Q: What does a fit to the RPA's screening (on r2SCAN's bands) give for Mg10Zn10W6ON24Te in P3?
A: The reciprocal screening length is 1.33 Å⁻¹.

Task: estimate the a fit to the RPA's screening (on r2SCAN's bands) result for LiAg2SbS4 in Pmn21.
Answer: reciprocal screening length 1.22 Å⁻¹

Task: estimate the a fit to the RPA's screening (on r2SCAN's bands) result for triclinic La8Sc8SbAsSe20Br2 in P1, #1.
Answer: reciprocal screening length 1.24 Å⁻¹

Q: What does a fit to the RPA's screening (on r2SCAN's bands) give for rhombohedral Be3B13N15 in R3m, #160?
A: The reciprocal screening length is 1.57 Å⁻¹.

Q: What does a fit to the RPA's screening (on r2SCAN's bands) give for Na2HgSiO4 in Pc?
A: The reciprocal screening length is 1.29 Å⁻¹.

Q: What does a fit to the RPA's screening (on r2SCAN's bands) give for orthorhombic SrAg2SiSe4 in I222, #23?
A: The reciprocal screening length is 1.24 Å⁻¹.

Task: estimate the a fit to the RPA's screening (on r2SCAN's bands) result for rhombohedral CsNdTe2 in R-3m, #166.
Answer: reciprocal screening length 1.13 Å⁻¹

Q: What does a fit to the RPA's screening (on r2SCAN's bands) give for triclinic Cs6Pb5InBr18 in P1, #1?
A: The reciprocal screening length is 1.11 Å⁻¹.

Q: What does a fit to the RPA's screening (on r2SCAN's bands) give for triclinic MgS2O7 in P-1, #2?
A: The reciprocal screening length is 1.40 Å⁻¹.

Task: estimate the a fit to the RPA's screening (on r2SCAN's bands) result for tetragonal NaAg3Hg2Ge2S8 in P-4, #81.
Answer: reciprocal screening length 1.22 Å⁻¹

Task: estimate the a fit to the RPA's screening (on r2SCAN's bands) result for BeGe3N3F5 in P-31m.
Answer: reciprocal screening length 1.29 Å⁻¹

Task: estimate the a fit to the RPA's screening (on r2SCAN's bands) result for ZnGa2SnAs2P2 in C2.
Answer: reciprocal screening length 1.21 Å⁻¹